DFT results

Compound	Space group	Theory	DOS within ~0.2 eV of E_F [states/eV per atom]
LuSi2	I41/amd	HSE	0.253